DFT results

Calculations on NaLiAu2Pb2Te4 (P2) (-3% uniaxial strain along [100]) with hybrid DFT (HSE06) yield a calculated bandgap energy of 1.22 eV.

With DFT (r2SCAN), we obtain for BaSr2SnO (#123) a bulk modulus K of 45 GPa.

Calculations on InGa3PAs3 (Amm2) with DFT (PBEsol) (remark: doubtful: the gap is so narrow that the bands may be crossed or inverted) yield a calculated minimum direct energy gap of 0.044 eV.

Calculations on LaFeCo2 (#166) with optPBE-vdW yield a mean atomic volume of 17.9 Å³/atom.

Calculations on CaZn2Se3 (P3m1) with DFT (PBEsol) yield a hole effective mass (harmonic mean over directions) of 0.503 m_0.

Calculations on Na4H2O2BrCl (#6) (uniaxial [010] strain of -3%) with CAM-B3LYP yield a calculated minimum direct energy gap of 7.524 eV, an energy difference ΔE with respect to the unstrained lattice of 2.946 meV per atom and a σ (uniaxial, tension positive) of -2.014 GPa.

Calculations on PbSi3C3Sn (#6) ((001) biaxial strain, ε∥ = +2%, ε⊥ = 0) with DFT (PBEsol) (remark: without LO-TO splitting) yield a highest Γ-point phonon frequency of 819 cm⁻¹.

With SevenNet-0 (machine-learned potential), we obtain for CuSc2O (#160) a mean atomic volume of 13.9 Å³/atom.

With r²SCAN+D3(BJ)-ATM, we obtain for ordered RbKSe0.25S0.75 (#6) a CBM effective mass of 0.31 m_0.

With HSE12, we obtain for Sr2CuO3 (distrontium copper trioxide) (#71) ((001) biaxial strain, ε = +2.4%) a density of electronic states g(E) within roughly 0.2 eV on either side of the Fermi level of 0.078 states/eV per atom, an energy difference ΔE with respect to the unstrained lattice of 8.660 meV per atom and an avg. in-plane stress (+ = tension) of 3.845 GPa.

Calculations on Ti3V3C2N4 (P3m1) with r²SCAN+SOC yield a density of electronic states g(E) within roughly 0.4 eV on either side of the Fermi level of 0.464 states/eV per atom.

With DFT (PBEsol), we obtain for Cu2HfAs2 (#164) (remark: without LO-TO splitting) a highest Γ-point phonon frequency of 240 cm⁻¹.